DFT results

1. wurtzite GaN, (Al_Ga + F_N) complex, charge +1, spin 1/2, about Cs symmetry, nucleus: F with 1 Al at 1.81 Å, part of the defect, 2.66 Å from the atom with the most spin: r2SCAN on HSE06 geometries (remark: this charge is never the stable one; in a test radical the isotropic part was over 25% off the all-electron value) isotropic part of the fluorine-19 hyperfine coupling 1407 MHz, ¹⁹F dipolar hyperfine coupling T (A∥ = A_iso + 2T) 92.6 MHz
2. monoclinic ZrO2, (F_O + Hf_Zr) complex, charge 0, spin 1/2, on the O site with 3 Zr at a mean 2.09 Å, about C1 symmetry, nucleus: F with 1 Hf at 2.12 Å and 2 Zr at 2.23 to 2.29 Å, part of the defect, 2.23 Å from the atom with the most spin: PBEsol on HSE06 geometries (remark: in a test radical the isotropic part was over 25% off the all-electron value) isotropic part of the fluorine-19 hyperfine coupling 9.69 MHz, ¹⁹F dipolar hyperfine coupling T (A∥ = A_iso + 2T) 16.7 MHz
3. monoclinic HfO2, (Ba_Hf + F_i) complex, charge 0, spin 1/2, about C1 symmetry, nucleus: F with 3 Hf at 2.17 to 2.66 Å, 2 O at 2.27 to 2.37 Å and 1 Ba at 2.40 Å, part of the defect, 3.02 Å from the atom with the most spin: HSE06 (remark: a lower, rearranged state exists; in a test radical the isotropic part was over 25% off the all-electron value) isotropic part of the fluorine-19 hyperfine coupling -2.44 MHz, ¹⁹F dipolar hyperfine coupling T (A∥ = A_iso + 2T) 2.11 MHz
4. Si2N2O (Cmc21), F on O's site next to N on O's site, charge +1, spin 1/2, about Cs symmetry, nucleus: F with 2 Si at 1.78 to 1.79 Å, part of the defect, 3.04 Å from the atom with the most spin: DD-PBE0 on HSE06 geometries isotropic part of the fluorine-19 hyperfine coupling -8.52 MHz, ¹⁹F dipolar hyperfine coupling T (A∥ = A_iso + 2T) 1.71 MHz, Voronoi spin population of the atom -0.001 electrons
5. cubic Y2O3, (F_O + N_O) complex, charge +1, spin 1/2, about C1 symmetry, nucleus: F with 4 Y at 2.33 to 2.53 Å, part of the defect, 2.96 Å from the atom with the most spin: r2SCAN on HSE06 geometries (remark: in a test radical the isotropic part was over 25% off the all-electron value) isotropic part of the fluorine-19 hyperfine coupling -3.28 MHz, ¹⁹F dipolar hyperfine coupling T (A∥ = A_iso + 2T) 3.07 MHz
6. HfZrO4 (No. 7), (F_O + W_Hf) complex, polar orthorhombic phase, Hf and Zr in alternate (001) planes, charge 0, spin 3/2, on the O site with 2 Hf and 1 Zr at a mean 2.11 Å, about C1 symmetry, nucleus: F with 1 W at 2.20 Å, 1 Zr at 2.28 Å, 1 Hf at 2.32 Å and 1 O at 2.52 Å, part of the defect, 2.2 Å from the atom with the most spin: PBEsol on HSE06 geometries (remark: in a test radical the isotropic part was over 25% off the all-electron value) isotropic part of the fluorine-19 hyperfine coupling 15.7 MHz, ¹⁹F dipolar hyperfine coupling T (A∥ = A_iso + 2T) 9.32 MHz
7. ZrSiO4 (No. 141), (F_O + V_O) complex, charge 0, spin 1/2, about Cs symmetry, nucleus: F with 2 Zr at 2.09 to 2.28 Å and 1 Si at 2.33 Å, part of the defect, 2.33 Å from the atom with the most spin: r2SCAN on HSE06 geometries (remark: this charge is never the stable one; in a test radical the isotropic part was over 25% off the all-electron value) isotropic part of the fluorine-19 hyperfine coupling 404 MHz, ¹⁹F dipolar hyperfine coupling T (A∥ = A_iso + 2T) 46.6 MHz
8. zircon-type HfSiO4, (F_O + H_i) complex, charge +1, spin 1/2, about C1 symmetry, nucleus: F with 1 Si at 1.70 Å and 2 Hf at 2.28 to 2.60 Å, part of the defect, 2.01 Å from the atom with the most spin: r2SCAN on HSE06 geometries (remark: this charge is never the stable one; in a test radical the isotropic part was over 25% off the all-electron value) isotropic part of the fluorine-19 hyperfine coupling 420 MHz, ¹⁹F dipolar hyperfine coupling T (A∥ = A_iso + 2T) 118 MHz